Within r2SCAN, Pd2Ag13 [P-1] is found to have a maximum ρλ over the transport axes of 12.8 ×10⁻¹⁶ Ω m².

monoclinic Sr3CuRhO6 [C2/c, monoclinic] was studied in r2SCAN, where its VB effective density of states at room temperature equals 1.7e+20 per cm³, its spacing between the uppermost valence band and the next one of like spin equals 0.02 eV and its energy distance to the opposite-spin VBM equals 0.21 eV.

tetragonal Sr2Pd4AuAs3 [P-4m2, tetragonal] was studied in r2SCAN, where its avg. Bader charge (Sr) equals 1.45 e, its avg. Bader charge (Pd) equals -0.35 e, its avg. Bader charge (Au) equals -0.46 e and its avg. Bader charge (As) equals -0.35 e.

orthorhombic Ti2Cu3Al3 [Pmmm, orthorhombic] was studied in r2SCAN, where its principal EFG component V_zz at the Ti site equals 0.35 ×10²¹ V/m², its asymmetry parameter η of the Ti EFG tensor equals 0.41, its magnitude of the Ti quadrupole coupling constant equals 2.07 MHz and its highest zero-field quadrupole resonance frequency of the Ti nuclei equals 0.437 MHz.

Within r2SCAN+U, Tl3Cu2CrF9 [C2/m] is found to have a density of states at the Fermi energy including spin-orbit interaction of 0.08 per eV per atom.

Within r2SCAN, monoclinic TiPd4Sn [C2/m, monoclinic] is found to have a R(450 nm) of 61 %, a R(550 nm) of 55 %, a R(633 nm) of 53 % and a R(650 nm) of 53 %.

rhombohedral Rb3Na3MgBr8 [R-3m, rhombohedral] was studied in r2SCAN+rVV10, where its V/N equals 33 Å³ per atom.

tetragonal Rb4TlF5 [I4, tetragonal] was studied in r2SCAN, where its per-atom electron population of the occupied F(2p) states equals 5.8 and its occupied F 2p band centre relative to the VBM equals -1.89 eV.